{"formula": "perovskite lanthanum indate", "case": "La-on-In antisite (La_In)", "xc": "r2SCAN with HSE06 band edges", "emission width at 300 K (electron capture at charge +1) [eV]": 0.63}
{"formula": "orthorhombic Mg2PN3", "sg": "Cmc21, orthorhombic", "case": "C on the N site (C_N), Wyckoff position 4a (0, 0.39, 0.12)", "xc": "r2SCAN with HSE06 band edges", "emission width at 300 K (electron capture at charge 0) [eV]": 0.60}